HSE06 gives Ti$_6$N$_5$ in #12 an electronic density of states near the Fermi level (within about 0.4 eV) of 0.329 states/eV per atom.
MACE-MPA-0 (machine-learned potential) gives NbCrP in P-62m a lowest zone-center optical phonon frequency (negative if imaginary) of 142.5 cm-1.
PET-OMAD-S (machine-learned potential) predicts that Zr$_6$CN$_5$ in #12 has a bulk elastic modulus of 234 GPa.
PET-MAD-S 1.6 (machine-learned potential) gives neutral antisite S on the Se sublattice (SSe) (site 2 of 2) in ordered CdS$_{0.25}$Se$_{0.75}$ in #25 (32-atom cell, from the pure elements) a ΔE$_f$ of -0.10 eV.